Simulation summary

Si(110) with H termination away from the reaction site, reaction SiHCl3(g) → SiCl3* + H* (dissociative adsorption) at two bonded surface atoms (bare Si and bare Si), 1.25 nm² cell by rev-vdW-DF2//r2SCAN+rVV10 (remark: r2SCAN+rVV10 missed its lab check on barriers) => E_a from the adsorbed state 0.59 eV, apparent activation energy (TS relative to the separated reactants) 0.21 eV, activation energy of the reverse reaction 2.31 eV, E_a,overall (largest energy increase from any state to a later one) 0.59 eV